First-principles data

Calculations on CsYF4 (space group Cmcm) with DFT-r2SCAN yield a total magnetic moment per atom of 0.0 μB per atom.

With DFT-r2SCAN, we obtain for cubic KBaOs₂O₆ (space group Fm3̄m) a total magnetic moment per atom of 0.0 μB per atom.

With vdW-DF3-opt2, we obtain for orthorhombic LaThTe₆ (space group Amm2) a total magnetic moment per atom of 0.0 μB per atom.

Calculations on orthorhombic RbMg₂Se₂Br (space group Pmc2₁) with r2SCANh yield a total magnetic moment per atom of 0.0 μB per atom.

Calculations on orthorhombic yttrium monoaluminate (YAlO₃) (space group Pnma) with r2SCANh yield a total magnetic moment per atom of 0.0 μB per atom.

With r2SCAN+rVV10, we obtain for tetragonal Rb₂NaGdF₆ (space group I4/m) (remark: the magnetic order is undecided) a total magnetic moment per atom of 0.7 μB per atom.

With DFT-r2SCAN, we obtain for hexagonal LaNi₄Al (space group P6̄m2) a total magnetic moment per atom of 0.0 μB per atom.

Calculations on huntite-type yttrium gallium borate with DFT-HSE06 yield a total magnetic moment per atom of 0.0 μB per atom.

With r2SCAN+rVV10, we obtain for CrSbS3 (space group Pnma) a total magnetic moment per atom of 0.6 μB per atom.

With r2SCAN+U, we obtain for rhombohedral AlVF₆ (space group R3̄) (remark: the magnetic order is undecided) a total magnetic moment per atom of 0.2 μB per atom.

Calculations on orthorhombic LaYB₈ (space group Cmmm) with DFT-PBE yield a total magnetic moment per atom of 0.0 μB per atom.

Calculations on monoclinic In₂AlClF₄ (space group P2) with r2SCAN+rVV10 yield a total magnetic moment per atom of 0.0 μB per atom.

With DFT-r2SCAN, we obtain for triclinic Sr₃(SO₄)₂(TeO₃) (space group P1) a total magnetic moment per atom of 0.0 μB per atom.

With DFT-PBE, we obtain for orthorhombic Co₂Pt (space group Cmcm) a total magnetic moment per atom of 1.3 μB per atom.

Calculations on tetragonal CsCd₄As₃ (space group P4/mmm) with DFT-PBE yield a total magnetic moment per atom of 0.0 μB per atom.

Calculations on orthorhombic YMoB₃ (space group Cmcm) with DFT-PBE yield a total magnetic moment per atom of 0.0 μB per atom.